Compound  Symmetry  Functional  Enthalpy of formation [eV per atom]
B2Cl3I3  No. 174  r²SCAN+D3(BJ)  -0.74